Calculated properties

With r2SCAN on HSE06 geometries, we obtain for yttrium-site manganese in cubic O3Y2 (#206) (charge -1, spin 5/2, on the Y site with 6 O at a mean 2.28 Å, about S6 symmetry) a total spin-up minus spin-down population of the Mn atoms of 4.67 electrons, a total spin-up minus spin-down population of the O atoms of 0.30 electrons and a total spin-up minus spin-down population of the Y atoms of 0.03 electrons.

With hybrid DFT (HSE06), we obtain for the point defect Mn_Sn in tetragonal rutile tin(IV) oxide (charge -1, S = 2, approximately C2h symmetry) a total spin-up minus spin-down population of the Mn atoms of 3.81 electrons, a total spin-up minus spin-down population of the O atoms of 0.16 electrons and a total spin-up minus spin-down population of the Sn atoms of 0.03 electrons.